Hf$_3$TaSe$_8$, neutral Ta-on-Hf antisite (site 2 of 2) in a sheet, 36-atom cell, from the pure elements by PET-MAD-S 1.6 (machine-learned potential) → formation enthalpy 2.20 eV
Hf$_4$VC$_5$ [R-3m, No. 166], neutral missing C atom (site 1 of 3), 30-atom cell, from the pure elements by HSE06 (remark: doubtful: it includes the strain energy of another functional's geometry) → formation enthalpy 0.89 eV
ScFe4Ga [F-43m], neutral Fe vacancy, 24-atom cell, from the pure elements by PBEsol → formation enthalpy 1.84 eV
PbSnSSe [Pm, No. 6], neutral missing S atom (next to 1 Pb and 2 Sn), 32-atom cell, from the pure elements by HSE06 (remark: doubtful: it includes the strain energy of another functional's geometry) → formation enthalpy 2.21 eV
Pb$_5$SnSe$_3$Te$_3$ [Cm, No. 8], neutral Sn-on-Te antisite (site 1 of 3), 36-atom cell, from the pure elements by HSE06 (remark: doubtful: it includes the strain energy of another functional's geometry) → formation enthalpy 2.31 eV
WMo3Se4Te4 [Pmm2], neutral W-on-Se antisite (next to 2 Mo and 1 W), 24-atom cell, from the pure elements by LDA (remark: doubtful: it includes the strain energy of another functional's geometry) → formation enthalpy 5.55 eV
KLaSiSe$_4$ [P2$_1$, No. 4], neutral missing Se atom (site 2 of 4), 28-atom cell, from the pure elements by r2SCAN+D3(BJ) (remark: doubtful: it includes the strain energy of another functional's geometry) → formation enthalpy 2.73 eV
Hf$_4$FePt [P4/mcc, No. 124], neutral missing Pt atom, 24-atom cell, from the pure elements by HSE06 (remark: doubtful: it includes the strain energy of another functional's geometry) → formation enthalpy 3.82 eV